DFT results

According to r²SCAN, Cr1 Hf1 N3 Zr1 in I4mm, #107 (remark: doubtful: differences from other cells or methods may come from unequal k-meshes, smearings or other settings) has a largest atomic spin magnetic moment of 2.740 μ_B.
According to revTPSS, RhNi in R-3m has an electronic DOS in a window of about ±0.2 eV centered on the Fermi energy of 1.480 states/eV per atom, a ⟨v_F⟩ of 3.462 10⁵ m/s, a spin polarisation in the vicinity of the Fermi level of -24.46 % and a largest atomic spin magnetic moment of 0.786 μ_B.
According to PBEsol, C1 Mo1 S1 Zr1 in P-6m2, #187 (P-6m2 ordered phase, 100% dissimilar pairs) has a calculated band gap E_g of 0.0 eV.
At the r²SCAN level, Co3 Cu3 Nb1 Ta1 in P-6m2, #187 (+1.2% (11-20) biaxial strain) shows a calculated band gap E_g of 0.0 eV.
According to PBE, rutile MgF2 in P42/mnm (+1.6% uniaxial strain along [110]) has a m_e* of 0.53 m0.
At the WC level, Ba1 Cd2 Sb2 in P-3m1, #164 (remark: doubtful) shows an electronic DOS in a window of about ±0.2 eV centered on the Fermi energy of 0.035 states/eV per atom.
At the PET-OMat-S (machine-learned potential) level, Cl2 La1 P2 Ta1 in R-3m, #166 shows a volume of 23 Å3/atom.
At the PBE level, Mo1 N2 W1 in P-6m2, #187 (+5.4% shear, axes [11-20] and [0001]) shows an electronic DOS in a window of about ±0.2 eV centered on the Fermi energy of 0.455 states/eV per atom, a strain energy of 24.20 meV/atom and a shear stress σ_s of 14.37 GPa.